First-principles data

Within HSE06, the (11-20) surface of ScMoO2 (space group R-3m) (4.5 Å film) (remark: doubtful: a missing or small moment may come from starting with too little spin, or none) is found to have a work function Φ of 2.47 eV.

KGeVCl6 (space group P312) was studied in r²SCAN, where its largest on-site spin moment equals 2.082 μ_B.